Computed values

compound & space group & case & method & remark & net magnetic moment [μB/atom] \\
\hline
Ni3Rh2 & I4/mmm, tetragonal & - & r2SCAN+rVV10 & - & 0.89 \\
NiCoTe2O2 & P4mm, tetragonal & biaxial ε_∥ = +1.2%, (001) plane & TASK & - & 0.58 \\
Mn5Si & Cmmm, orthorhombic & at a pressure of 6 GPa & AM05 & - & 0.50 \\
GaMn & P2_13, cubic & at a pressure of 15 GPa & LDA & - & 0.94 \\
Fe2DyO6 & P-31m, trigonal & - & TASK & - & 0.22 \\
BiOsBa2O6 & R-3, rhombohedral & uniaxial [1-100] strain of +1.5% & rev-vdW-DF2 & not the ground state & 0.30 \\
MnLaSbO6 & P312, trigonal & biaxial ε_∥ = -3%, (10-10) plane & PBEsol & - & 0.33 \\
RuSrTeO6 & P312, trigonal & under uniaxial strain of -2.4% in the [0001] direction, other dimensions fixed & PBEsol & - & 0.22 \\
CaFe2Al3 & P4/mmm & +2.25% shear strain between [110] and [001] & r2SCAN+SOC & - & 0.76 \\
NiLi & R-3m, rhombohedral & lattice parameters set to MgNi values & SCAN & - & 0.30 \\
Pt3TiS6Te2 & P3m1, trigonal & - & PBEsol & - & 0.00 \\
WTiS2Te2 & P-6m2, hexagonal & uniaxial [11-20] strain of -1% & rVV10 & doubtful: the cells may be in different spin or electronic states, so their differences needn't come from the stated change & 0.04 \\